At the DFT (PBEsol) level, ordered Ta0.5Nb0.5Ru3 (P4/mmm) shows an average volume per atom of 14.3 Å^3/atom.
According to r2SCAN+rVV10, SnPtSSe3 (P3m1) has a DOS near E_F (about ±0.4 eV) of 0.064 states/eV per atom.
According to DFT (PBEsol), Ge-site Sc in Ni2Ge (P63/mmc) (1 in every 12 substituted) has a DOS near E_F (about ±0.4 eV) of 0.570 states/eV per atom.
At the r2SCAN meta-GGA level, the (110) surface of Ni (Fm-3m) (12.2 Å film) shows a magnetic moment of 0.72 Bohr magnetons per atom.
According to r2SCAN+SOC, Cd6SSe4Te(100) (C2) (thickness t = 12.9 Å) (remark: doubtful: it includes the strain energy of another functional's geometry) has a surface energy of 0.35 J m⁻².
At the HISS+SOC level, LaPtInGa2(100) (P4/nmm) (thickness t = 4.4 Å) (remark: doubtful: it includes the strain energy of another functional's geometry) shows a surface energy of 1.13 J m⁻².
According to SCAN+rVV10, Ca3SnSe4(110) (P4/mmm) (thickness t = 8.8 Å) (remark: doubtful: it includes the strain energy of another functional's geometry) has a surface energy of 0.51 J m⁻².
According to TASK, Se-site Sb (site 5 of 5) in ordered Hf0.75Ti0.25Se1.25Te0.75 (P3m1) (Sb doping level: 20%) has a DOS near E_F (about ±0.4 eV) of 0.234 states/eV per atom.